| Formula | Space group | Case | Functional | Density of states within about 0.2 eV of the Fermi energy [states/eV per atom] |
|---|---|---|---|---|
| Y₄SiAs₂Se | I4̄m2, tetragonal | (100) facet, 14.3 Å film | r2SCAN | 0.115 |